First-principles data

Cd12Se16SiZn3 [I-43m, no. 217] by r2SCAN+rVV10 -> density 5.40 g/cm3, signed distance to the hull of all other phases (positive above) 72 meV per atom, cohesive energy per atom 2.81 eV per atom
cubic diamond (carbon) by DFT-r2SCAN -> density 3.54 g/cm3, signed distance to the hull of all other phases (positive above) 113 meV per atom, cohesive energy per atom 7.50 eV per atom [lab value: density 3.51 g/cm³ (diamond, type IIa), cohesive energy 717 kJ/mol, or 7.43 eV per atom (diamond, atomization energy)]
CrGaO3 [R-3, no. 148] by r2SCAN+U -> density 5.81 g/cm3, signed distance to the hull of all other phases (positive above) 13 meV per atom
As2Ba2Cd [Cmc21, no. 36] by r2SCAN+rVV10 -> density 5.53 g/cm3, signed distance to the hull of all other phases (positive above) -60 meV per atom, cohesive energy per atom 3.54 eV per atom
half-Heusler LiInGe [F-43m] by r2SCAN+rVV10 -> density 5.18 g/cm3, signed distance to the hull of all other phases (positive above) -70 meV per atom, cohesive energy per atom 3.09 eV per atom, Fermi-level density of states 0.00 per eV per atom
Ta2Te3 [C2/m, no. 12] by vdW-DF3-opt2 -> density 9.49 g/cm3, signed distance to the hull of all other phases (positive above) -9 meV per atom, Fermi-level density of states 0.47 per eV per atom
copper(I) tetracyanoborate (CuBC4N4) [P-43m, no. 215] by DFT-r2SCAN -> density 1.90 g/cm3, signed distance to the hull of all other phases (positive above) 492 meV per atom, cohesive energy per atom 5.76 eV per atom [lab value: density 1.94 g/cm³ (experimental density, not X-ray)]
CdHg2O6Se [P-1, no. 2] by r2SCAN+rVV10 -> density 7.53 g/cm3, signed distance to the hull of all other phases (positive above) -22 meV per atom, cohesive energy per atom 3.08 eV per atom